Computed values

According to r²SCAN, CdIn (Cmcm) has an ω<sub>p</sub>,mid/ω<sub>p</sub>,max (principal values) of 0.86, a solar absorptance α<sub>s</sub> (flat surface) of 14 %, a visible light transmittance of a film 10 nm thick of 14 %, a −ε′/ε″ (633 nm) of 1.44, an optical reflectance for 633 nm light of 83 % and a reflectance difference between polarizations at 633 nm of 3 points. According to r²SCAN, Cu3Au-type ZrIr<sub>3</sub> has an ω<sub>p</sub>,mid/ω<sub>p</sub>,max (principal values) of 1, a solar absorptance α<sub>s</sub> (flat surface) of 39 %, a visible light transmittance of a film 10 nm thick of 23 %, a −ε′/ε″ (633 nm) of 0.00, an optical reflectance for 633 nm light of 53 % and a reflectance difference between polarizations at 633 nm of 0 points. At the r²SCAN level, Mg<sub>3</sub>GaN (Pm-3m) shows an ω<sub>p</sub>,mid/ω<sub>p</sub>,max (principal values) of 1, a solar absorptance α<sub>s</sub> (flat surface) of 36 %, a visible light transmittance of a film 10 nm thick of 57 %, a −ε′/ε″ (633 nm) of 1.97, an optical reflectance for 633 nm light of 79 % and a reflectance difference between polarizations at 633 nm of 0 points. At the r²SCAN level, Li<sub>4</sub>La<sub>3</sub>Pt<sub>4</sub> (Immm) shows an ω<sub>p</sub>,mid/ω<sub>p</sub>,max (principal values) of 0.95, a solar absorptance α<sub>s</sub> (flat surface) of 45 %, a visible light transmittance of a film 10 nm thick of 48 %, a −ε′/ε″ (633 nm) of 0.28, an optical reflectance for 633 nm light of 48 % and a reflectance difference between polarizations at 633 nm of 8 points. According to r²SCAN+rVV10, Li3Y4MgSn4Bi4 (P-4m2) has an ω<sub>p</sub>,mid/ω<sub>p</sub>,max (principal values) of 1, a solar absorptance α<sub>s</sub> (flat surface) of 51 %, a visible light transmittance of a film 10 nm thick of 37 %, a −ε′/ε″ (1550 nm) of 1.01, an optical reflectance for 1550 nm light of 70 % and a reflectance difference between polarizations at 1550 nm of 41 points. At the r²SCAN level, Al<sub>2</sub>WN<sub>3</sub> (I4/mmm) shows an ω<sub>p</sub>,mid/ω<sub>p</sub>,max (principal values) of 0.90, a solar absorptance α<sub>s</sub> (flat surface) of 43 %, a visible light transmittance of a film 200 nm thick of 0.00 %, a −ε′/ε″ (555 nm) of 1.33 and an optical reflectance for 555 nm light of 62 %. At the r²SCAN+D4 level, Y<sub>3</sub>N<sub>2</sub> (R-3m) shows an ω<sub>p</sub>,mid/ω<sub>p</sub>,max (principal values) of 1 and a solar absorptance α<sub>s</sub> (flat surface) of 61 %. According to r²SCAN, CaPd<sub>2</sub>In (Fm-3m) has an ω<sub>p</sub>,mid/ω<sub>p</sub>,max (principal values) of 1, a solar absorptance α<sub>s</sub> (flat surface) of 29 %, a visible light transmittance of a film 10 nm thick of 51 %, a −ε′/ε″ (633 nm) of 1.13, an optical reflectance for 633 nm light of 67 % and a reflectance difference between polarizations at 633 nm of 0 points. According to r²SCAN, SnSF (P2<sub>1</sub>3) has an ω<sub>p</sub>,mid/ω<sub>p</sub>,max (principal values) of 1, a solar absorptance α<sub>s</sub> (flat surface) of 72 %, a visible light transmittance of a film 10 nm thick of 88 %, a −ε′/ε″ (633 nm) of 0.00, an optical reflectance for 633 nm light of 15 % and a reflectance difference between polarizations at 633 nm of 0 points. According to r²SCAN, Na3Zr4Se7 (R3) has an ω<sub>p</sub>,mid/ω<sub>p</sub>,max (principal values) of 0.75, a solar absorptance α<sub>s</sub> (flat surface) of 62 %, a visible light transmittance of a film 200 nm thick of 4 %, a −ε′/ε″ (555 nm) of 0.00, an optical reflectance for 555 nm light of 13 % and a reflectance difference between polarizations at 555 nm of 7 points. At the r²SCAN level, Hg2In3 (I4/mmm) shows an ω<sub>p</sub>,mid/ω<sub>p</sub>,max (principal values) of 1, a solar absorptance α<sub>s</sub> (flat surface) of 13 %, a visible light transmittance of a film 10 nm thick of 18 %, a −ε′/ε″ (633 nm) of 1.52, an optical reflectance for 633 nm light of 82 % and a reflectance difference between polarizations at 633 nm of 2 points. According to r²SCAN, Na<sub>2</sub>Au<sub>2</sub>Zn (I4/mmm) has an ω<sub>p</sub>,mid/ω<sub>p</sub>,max (principal values) of 0.52, a solar absorptance α<sub>s</sub> (flat surface) of 27 %, a visible light transmittance of a film 10 nm thick of 87 %, a −ε′/ε″ (633 nm) of 10.42, an optical reflectance for 633 nm light of 77 % and a reflectance difference between polarizations at 633 nm of 30 points. According to r²SCAN, Tb<sub>2</sub>Rh<sub>5</sub>P<sub>2</sub> (P4/mmm) has an ω<sub>p</sub>,mid/ω<sub>p</sub>,max (principal values) of 1, a solar absorptance α<sub>s</sub> (flat surface) of 41 %, a visible light transmittance of a film 200 nm thick of 0.00 %, a −ε′/ε″ (555 nm) of 0.29, an optical reflectance for 555 nm light of 60 % and a reflectance difference between polarizations at 555 nm of 4 points. At the r²SCAN+rVV10 level, PbLuMn2Te8 (P3m1) shows an ω<sub>p</sub>,mid/ω<sub>p</sub>,max (principal values) of 1, a solar absorptance α<sub>s</sub> (flat surface) of 53 %, a visible light transmittance of a film 10 nm thick of 21 %, a −ε′/ε″ (633 nm) of 0.00, an optical reflectance for 633 nm light of 49 % and a reflectance difference between polarizations at 633 nm of 2 points. At the r²SCAN level, Zr<sub>3</sub>C<sub>2</sub>Cl<sub>2</sub> (P6<sub>3</sub>mc) shows an ω<sub>p</sub>,mid/ω<sub>p</sub>,max (principal values) of 1, a solar absorptance α<sub>s</sub> (flat surface) of 56 %, a visible light transmittance of a film 200 nm thick of 0.00 %, a −ε′/ε″ (555 nm) of 0.00, an optical reflectance for 555 nm light of 29 % and a reflectance difference between polarizations at 555 nm of 26 points. According to r²SCAN, Pd<sub>2</sub>Cu<sub>5</sub>Be<sub>5</sub> (P4/mmm) has an ω<sub>p</sub>,mid/ω<sub>p</sub>,max (principal values) of 1, a solar absorptance α<sub>s</sub> (flat surface) of 20 %, a visible light transmittance of a film 10 nm thick of 37 %, a −ε′/ε″ (532 nm) of 1.60, an optical reflectance for 532 nm light of 75 % and a reflectance difference between polarizations at 532 nm of 7 points. According to r²SCAN+rVV10, InSn<sub>5</sub>Sb<sub>6</sub> (P3m1) has an ω<sub>p</sub>,mid/ω<sub>p</sub>,max (principal values) of 1, a solar absorptance α<sub>s</sub> (flat surface) of 19 %, a visible light transmittance of a film 10 nm thick of 12 %, a −ε′/ε″ (633 nm) of 1.16, an optical reflectance for 633 nm light of 82 % and a reflectance difference between polarizations at 633 nm of 1 points. At the r²SCAN level, Hg<sub>2</sub>Tl<sub>3</sub> (I-43d) shows an ω<sub>p</sub>,mid/ω<sub>p</sub>,max (principal values) of 1, a solar absorptance α<sub>s</sub> (flat surface) of 26 %, a visible light transmittance of a film 10 nm thick of 32 %, a −ε′/ε″ (633 nm) of 1.14, an optical reflectance for 633 nm light of 74 % and a reflectance difference between polarizations at 633 nm of 0 points.